Calculated properties

With PBEsol, we obtain for Cs2PbClI5 (I4mm) a heat of formation of -1.10 eV per atom.
With r2SCAN, we obtain for the magnesium cadmium oxide Mg₂CdO₃ (#164) (-0.8% (101̄0) biaxial strain) (remark: doubtful) a c-axis lattice thermal conductivity at 300 K of 8.955 W/(m K).